B1 zinc oxide; r2SCAN meta-GGA; highest polar longitudinal frequency: 544 cm-1; vs lab value: ZnO (wurtzite, P63mc): zone-centre LO phonon = 590 cm⁻¹ (single crystal, 298 K, E1, Raman scattering)
Mg3Hg2Se5 in I-4m2; r2SCAN and r2SCAN+rVV10; highest polar longitudinal frequency: 329 cm-1
LiPbP3O9 in P-1, triclinic; r2SCAN meta-GGA; highest polar longitudinal frequency: 1329 cm-1
ZrTiS6 in Pm, monoclinic; r2SCAN and r2SCAN+rVV10; highest polar longitudinal frequency: 575 cm-1
potassium gallium hydride (KGaH4) in Pnma, orthorhombic; r2SCAN meta-GGA; highest polar longitudinal frequency: 1904 cm-1
Na5CoO2S in P4/mmm; r2SCAN and HSE06; highest polar longitudinal frequency: 816 cm-1
Ca2BiInO6 in P21/c, monoclinic; r2SCAN meta-GGA; highest polar longitudinal frequency: 654 cm-1
La2MgO4 in Cmce, orthorhombic; r2SCAN meta-GGA; highest polar longitudinal frequency: 703 cm-1
uranium nitride chloride (UNCl) in P4/nmm, tetragonal; r2SCAN+U and PBEsol+U; highest polar longitudinal frequency: 618 cm-1
MnSb2N4H8S4 in C2/c, monoclinic; r2SCAN+rVV10 and PBEsol+U; highest polar longitudinal frequency: 3427 cm-1
orthorhombic lithium hexafluoroferrate; r2SCAN+U and HSE06; highest polar longitudinal frequency: 647 cm-1
Zn2GeSiN4 in P21, monoclinic; r2SCAN meta-GGA; highest polar longitudinal frequency: 951 cm-1
HgCd7Te8 in F-43m; r2SCAN and r2SCAN+rVV10; highest polar longitudinal frequency: 164 cm-1
CrTa3(PO4)6 in R3, rhombohedral; r2SCAN+U and HSE06; highest polar longitudinal frequency: 1306 cm-1
K2Co(SeO3)2 in C2/m, monoclinic; r2SCAN+U and HSE06; highest polar longitudinal frequency: 825 cm-1
Sr3AsN in Imma; r2SCAN and r2SCAN+rVV10; highest polar longitudinal frequency: 427 cm-1
Y3AlO6 in Cmc21, orthorhombic; r2SCAN meta-GGA; highest polar longitudinal frequency: 800 cm-1
wadeite-type Rb2SnSi3O9; r2SCAN meta-GGA; highest polar longitudinal frequency: 1139 cm-1
LuGaO3 in P63cm; r2SCAN meta-GGA; highest polar longitudinal frequency: 715 cm-1
plumboselite (Pb3O2(SeO3)); r2SCAN and r2SCAN+rVV10; highest polar longitudinal frequency: 795 cm-1
ZnMnO2 in Pna21, orthorhombic; r2SCAN+U and HSE06; highest polar longitudinal frequency: 578 cm-1
Rb3W2Cl9 in P63/mmc, hexagonal; r2SCAN+U+rVV10 and HSE06; highest polar longitudinal frequency: 329 cm-1
Sr2Mn2SnO8 in C2/m, monoclinic; r2SCAN+U and HSE06; highest polar longitudinal frequency: 695 cm-1
BaSiTe3 in P-1; r2SCAN and r2SCAN+rVV10; highest polar longitudinal frequency: 400 cm-1